DFT results

Formula  Space group  Functional  Result
CaMg4Ag2  I4/mmm  Meep, on r2SCAN  photomask dense-line image contrast 95.5 %; mask-induced best-focus difference between two pitches 19.9 nm
Ag2ZnSiSeS3  Cm  a fit to the RPA's screening (on r2SCAN's bands)  inverse screening length 1.28 Å⁻¹